Calculated properties

Task: estimate the GGA-PBEsol result for monoclinic cobalt monoaluminide (space group C2/m, no. 12) (ferromagnetic) (remark: doubtful: it includes the strain energy of another functional's geometry).
Answer: energy of formation -0.33 eV per atom
When CoAl (Pm-3m) is measured, the formation enthalpy is -26 kcal/mol (298 K).